First-principles data

WPt3 (space group I4/mmm), (100) surface, 7.8 Å film
functional: r2SCAN
DOS within ~0.2 eV of EF: 0.541 states/eV per atom

MnCo (space group P-6m2), (11-20)-oriented surface, 6.1 Å slab
functional: WC
remark: doubtful: it includes the strain energy of another functional's geometry
surface energy σ: 4.10 J/m^2